Simulation summary

Calculations on monoclinic MgZnGaPN4 in Pc, monoclinic with HSE06 yield a density of 4.742 g/cc, a mean nearest-neighbour (NN) spacing of 1.777 Å, an a of 5.088 Å, a lattice constant b of 5.567 Å, a lattice parameter c of 7.933 Å and a lattice parameter β (conventional cell) of 129.8 °.
Calculations on a (001) film of La3RhSe2 (ca. 9 Å thick, in the ordered crystal's own setting, outermost Se sites occupied by S) with HSE06 yield a theoretical energy gap of 0.00 eV.